DFT results

Compound & Space group & Case & Theory & Remark & Result \\
\hline
MoGe & P6/mmm & - & DFT-PBE & - & unit-cell parameter a 5.406 Å; cell length c 4.335 Å; density 7.654 g/cm^3; average nearest-neighbor distance 2.676 Å; shortest interatomic distance 2.671 Å \\
Ruddlesden–Popper Sr3V2O7 & - & substitutional N impurity at the O site (site 3 of 3), 14.3% N & DFT-r2SCAN & doubtful: the average over energy may be far from the value at the Fermi level itself, and can even change the other way & N(E) within ~0.4 eV of EF 0.165 states/eV per atom \\